r2SCAN+rVV10 run on hydroxylated (101) face of α-cristobalite SiO2 with 4.9 OH nm⁻² present as single silanols, band of the bend of OH bonded to Ta (mixed with the motion of the slab's own bonds; the 2nd highest in wavenumber of 3 such; 3 modes per cell) at the reacting site before the step Ta-O-H* + HfCl4 → Ta-O-HfCl3* + HCl (earlier: TaCl5 binds at O-H and loses Cl as HCl, then H2O replaces the grafted group's Cl with OH, releasing HCl (four times)), 1.6 nm² supercell (remark: such values missed their lab check in r2SCAN+rVV10; less sure, as it couples to atoms that were held) finished: harmonic wavenumber of the lowest mode in the band = 700 cm⁻¹, highest harmonic frequency in the band = 744 cm⁻¹, harmonic vibrational frequency for an electric field normal to the surface = 715 cm⁻¹, harmonic wavenumber for an electric field parallel to the surface = 734 cm⁻¹
r2SCAN+rVV10 run on amorphous HfO2 with 6.7 OH per nm², band of the bend of OH bonded to two Hf (mixed with the antisymmetric Hf-O stretch of O bonded to two Hf; the 2nd highest in wavenumber of 4 such; 2 modes per cell) at the reacting site after the step O-H* + HfCl4 → O-HfCl3* + HCl, 1.2 nm² cell (remark: such values missed their lab check in r2SCAN+rVV10; one small patch, and a learned potential made the glass; the product may have lower forms) finished: harmonic wavenumber of the lowest mode in the band = 811 cm⁻¹, highest harmonic frequency in the band = 825 cm⁻¹, harmonic vibrational frequency for an electric field normal to the surface = 812 cm⁻¹, harmonic wavenumber for an electric field parallel to the surface = 822 cm⁻¹